Simulation summary

Nb1 Se3 Sn2 Te3 (space group P3m1) | PBE+D3(BJ) | mass density: 6.758 g/cm3 | mean NN distance: 2.765 angstrom | a-axis lattice constant: 3.781 angstrom | c-axis length: 18.85 angstrom | average nearest-neighbor distance at the 6-coordinate Nb site: 2.739 angstrom
Al1 P5 Sb4 (space group R3m) | DFT-PBE | mass density: 3.389 g/cm3 | mean NN distance: 2.535 angstrom | a-axis lattice constant: 3.800 angstrom | c-axis length: 78.64 angstrom | average nearest-neighbor distance at the 4-coordinate Sb site: 2.908 angstrom